Calculated properties

Co$_{3}$In$_{16}$La$_{4}$ [P4/mmm] / r2SCAN / mean atomic volume 24 A^3/atom
Al$_{4}$Ba$_{2}$GaGe$_{3}$ [P$\bar{4}$m2] / r2SCAN / mean atomic volume 23 A^3/atom
Ir$_{6}$NiRu$_{2}$ [C2/m] / r2SCAN / mean atomic volume 14 A^3/atom
UHfTe4 [P2/m] / r2SCAN+rVV10 / mean atomic volume 34 A^3/atom
NaMgPSO$_{3}$·9H$_{2}$O [P2$_{1}$] / r2SCAN+rVV10 / mean atomic volume 9 A^3/atom
AgCrO$_{4}$ [P2$_{1}$/c] / r2SCAN / mean atomic volume 14 A^3/atom
Sr3Zn8Al3 [Immm] / r2SCAN / mean atomic volume 20 A^3/atom
O$_{6}$Rb$_{3}$RuSr$_{2}$ [C2/m] / r2SCAN / mean atomic volume 17 A^3/atom